DFT results

Be3N2 (P63/mmc) was studied in the RPA on formation and cohesion (on r2SCAN's orbitals), where its atomisation energy per atom within the random phase approximation (RPA) equals 5.02 eV/atom and its formation energy E_f at the RPA level equals -1.19 eV/atom. In the lab, it shows a formation enthalpy of -571.1 kJ/mol (hexagonal, 298.15 K).

Within the RPA on formation and cohesion (on r2SCAN's orbitals), Ti₃SnO₈ (titanium tin oxide) (P2, #3) is found to have an atomisation energy per atom within the random phase approximation (RPA) of 5.93 eV/atom.

MgSn₂O₅ (magnesium tin oxide) (Cmcm, #63) was studied in the RPA on formation and cohesion (on r2SCAN's orbitals), where its atomisation energy per atom within the random phase approximation (RPA) equals 4.70 eV/atom.

PdTe₅ (palladium telluride) (P2/m, #10) was studied in the RPA on formation and cohesion (on r2SCAN's orbitals), where its atomisation energy per atom within the random phase approximation (RPA) equals 2.56 eV/atom and its formation energy E_f at the RPA level equals -0.12 eV/atom.

CaGe₂ (calcium digermanide) (P-3m1, #164) was studied in the RPA on formation and cohesion (on r2SCAN's orbitals), where its atomisation energy per atom within the random phase approximation (RPA) equals 3.55 eV/atom and its formation energy E_f at the RPA level equals -0.458 eV/atom.

Within the RPA on formation and cohesion (on r2SCAN's orbitals), HfZr2C3 (P-3m1) is found to have an atomisation energy per atom within the random phase approximation (RPA) of 7.62 eV/atom.

the Hf-Al compound Hf₆Al₇ (R-3m, #166) was studied in the RPA on formation and cohesion (on r2SCAN's orbitals), where its atomisation energy per atom within the random phase approximation (RPA) equals 5.09 eV/atom and its formation energy E_f at the RPA level equals -0.42 eV/atom.

FeSi-type RhSn was studied in the RPA on formation and cohesion (on r2SCAN's orbitals), where its atomisation energy per atom within the random phase approximation (RPA) equals 5.02 eV/atom.